Calculated properties

Q: What does HSE06 hybrid DFT give for tetragonal Fe2B (at a pressure of 16 GPa) (remark: without LO-TO splitting)?
A: The top optical phonon is 619 cm⁻¹.